adsorbate-free (111) surface of CoSi2 with Si/Co/Si as its top three atomic layers, Cl atom (bonded to Al, and to Si of the surface; one of 2 alike) of intact adsorbed AlMeCl2, coverage 0.91 per nm² | r2SCAN+rVV10 (remark: at best metastable, as a reacted form is lower) | Cl-Al bond distance: 2.33 angstrom | distance from adsorbate Cl to the bonded surface Si atom: 2.31 angstrom | height z (z = 0 at the top heavy atom of the adsorbate-free surface): 2.3 angstrom